Simulation summary

crystal & space group & system & method & calculated band gap [eV] \\
\hline
VCaB$_{4}$ & #191 & (11$\bar{2}$0) surface, 6.1 Å film & DFT-HSE06 & 0.00 \\
InPdCa$_{4}$ & #15 & (1 0 0) surface, 8.5 Å film & DFT-HSE06 & 0.00 \\
PdAg4Zn5 & P4/mmm & (101) surface, 9.1 Å film & DFT (LDA) & 0.00 \\
Ga$_{3}$Ni$_{2}$Ru & #123 & (1 0 1) surface, 8.4 Å film & r2SCAN+rVV10 & 0.00 \\
InSb$_{2}$Se & #2 & - & sX-LDA & 0.94 \\
NbLi$_{2}$O$_{3}$ & #12 & - & DFT-HSE06 & 1.67 \\
Sn$_{2}$Zn$_{2}$Ca & #69 & - & rev-vdW-DF2 & 0.00 \\
Ga$_{5}$Co$_{4}$Mn & #123 & - & DFT-HSE06 & 0.00 \\
In$_{3}$Pt$_{2}$RhMg$_{3}$ & #189 & (10$\bar{1}$0) surface, 13.3 Å film & DFT-HSE06 & 0.00 \\
Ga$_{4}$Ni$_{2}$CoCa & #166 & (11$\bar{2}$0) surface, 10.0 Å film & DFT-HSE06 & 0.00 \\
PdCa$_{3}$ & #62 & (0 1 0) surface, 9.6 Å film & DFT-HSE06 & 0.00 \\
Ti2Al & P63/mmc & - & r2SCAN-L & 0.00 \\
Ga$_{5}$PAs$_{3}$Sb & #8 & (0 1 0) surface, 4.0 Å film & DFT-PBEsol & 1.45 \\
Al2Si2S3O3 & P1 & - & DFT-HSE06 & 3.52 \\
GaIn$_{3}$ScN$_{5}$ & #160 & - & DFT-PBEsol & 0.46 \\
SnSeTe & #5 & - & DFT-HSE06 & 0.91 \\
ZrCl$_{2}$ & #42 & - & DD-PBE0 & 1.28 \\
GaAl$_{5}$Si$_{6}$P$_{6}$ & #8 & - & DD-RSH-CAM & 1.81 \\
TaMo2CN2 & P-6m2 & (11-20) surface, 4.3 Å film & DFT-HSE06 & 0.00 \\
RhPt & P4/nmm & (100) surface, 10.9 Å film & DFT-r2SCAN & 0.00 \\
AlP$_{3}$ & #166 & - & DFT-r2SCAN & 0.00 \\
Ca2RuGa & R3m & - & SOGGA11 & 0.00 \\
Zn$_{5}$NbZr$_{4}$ & #123 & (1 1 0) surface, 4.8 Å film & DFT-HSE06 & 0.00 \\
BaAgBi & P4/nmm & (100) surface, 5.0 Å film & DFT (LDA) & 0.15 \\